Calculated properties

Crystal, Space group, System, Theory, Remark, Surface energy per unit area [J m-2]
Ti3Ga, Pmmn, "(100) surface, 9.2 Å film", r2SCAN, -, 2.03
AgCuAl2Te4, I-42m, "(100) surface, 6.1 Å film", r2SCAN, -, 0.74
CaPd4In2, P42/mnm, "(100) surface, 7.8 Å film", r2SCAN, -, 1.18
CaMgGe, "Pnma, orthorhombic", "(100) surface plane, film thickness 11.1 Å", PBEsol, -, 0.91
YTi6Sn4, "R-3m, rhombohedral", "(10-11) surface plane, film thickness 9.6 Å", PBEsol, -, 1.73
BaSn2O3, "Imma, orthorhombic", "(001) surface plane, film thickness 15.4 Å", WC, doubtful: it includes the strain energy of another functional's geometry, 0.34
barium hexafluorosilicate, "Fm-3m, cubic", "(110) surface plane, film thickness 6.0 Å", r2SCAN-L, doubtful: it includes the strain energy of another functional's geometry, 0.47
Ba2PbF6, "Immm, orthorhombic", "(100) surface plane, film thickness 8.6 Å", PBEsol, -, 0.38
Pt3Te2, "R32, rhombohedral", "(0001) surface plane, film thickness 10.6 Å", r2SCAN, -, 0.94
FrCdI3, "C2/m, monoclinic", "(001) surface plane, film thickness 18.2 Å", r2SCAN, -, 0.06
Pt2AuZn6, C2/m, "(001) surface, 15.7 Å film", r2SCAN, -, 1.13
Mg3Y2Au4, P-3m1, "(0001) surface, 9.5 Å film", PBEsol, -, 0.78